Calculated properties

single Al adatom on a pseudomorphic Al bilayer on the Ru(0001) surface by r2SCAN+rVV10 (remark: the added element's arrangement is assumed) -> nearest Al neighbor distance in the transition-state geometry of the most favorable hop 2.70 Å, perpendicular height at the transition state for the most favourable hop, referenced to the clean surface's highest atom 2.20 Å, magnitude of the adatom's Hirshfeld magnetic moment (spin only) at the easiest hop's transition state 0.00 μB
single Al adatom on a (1×1) Al monolayer on Cu(111) by r2SCAN+rVV10 (remark: the adatom is metastable, as it's lower once it enters or rearranges the surface; the adatom is partly embedded, or the surface buckles under it; the added element's arrangement is assumed) -> shortest interatomic distance to Al at the equilibrium adsorption site (lowest in energy) 2.55 Å, zad − z_top(clean) at the lowest-energy site 2.48 Å, adatom local spin magnetic moment, magnitude, by Hirshfeld analysis at the energetically most favourable site 0.00 μB
a single W adatom on Al(111) by r2SCAN+rVV10 (remark: functionals disagree on its spin) -> nearest Al neighbor distance in the transition-state geometry of the most favorable hop 2.40 Å, perpendicular height at the transition state for the most favourable hop, referenced to the clean surface's highest atom 1.59 Å, magnitude of the adatom's Hirshfeld magnetic moment (spin only) at the easiest hop's transition state 1.98 μB